| compound | symmetry | functional | vt (polycrystal) [km/s] | Debye temperature from elastic constants [K] |
|---|---|---|---|---|
| Pt5In2Ga | Pbam, orthorhombic | PET-OMat-S (machine-learned potential) | 1.704 | 224.1 |